When Cu4Hg2SnGeSe8 (Amm2, #38) (fixed Cu4Hg2SnGeS8 cell) is calculated with GGA-PBEsol, the mean distance to the nearest neighbour is 2.315 Å and the mean distance from the Se site to its 4 nearest neighbours is 2.367 Å.
When CrPd2Ag (P4/mmm, #123) is calculated with PBEsol+DMFT, the largest lasting moment of a d shell in the paramagnet is 4.297 μB and the largest instantaneous moment of a d shell is 4.391 μB.
In experiments on VPt3 (phase not stated), the ordered moment is 1 μB (for V, 1.7 K, atomically ordered). We ran HSE06 on VPt3 (Pm-3m, #221) and found that its elastic constant C44 is 135.2 GPa, its largest spin moment on one atom is 1.941 μB, its Poisson's ratio (Hill average) is 0.306, its longitudinal speed of sound in a polycrystal is 4.635 km/s, its transverse speed of sound in a polycrystal is 2.450 km/s and its elastic Debye temperature is 331.7 K.
We ran GGA-PBEsol on Cd2SnZn2Te5 (Cm, #8) (ordered Cm structure with 53% unlike-atom pairs) and found that its energy of formation is -0.3 eV/atom.